DFT results

tetragonal NiAu$_4$Cu$_5$(110) surface [#123], 4.1 Å film / r²SCAN / surface energy γ: 1.4 J/m²
orthorhombic Hf$_5$TaRu$_6$(001) surface [#71], 13.6 Å film / r²SCAN / surface energy γ: 2.3 J/m²
hexagonal Pd$_2$Sn(10$\bar{1}$0) surface [#189], 12.8 Å film / r²SCAN / surface energy γ: 1.3 J/m²
trigonal CoAuCuSn$_3$(10$\bar{1}$0) surface [#164], 3.5 Å film / LDA (remark: doubtful: it includes the strain energy of another functional's geometry) / surface energy γ: 1.0 J/m²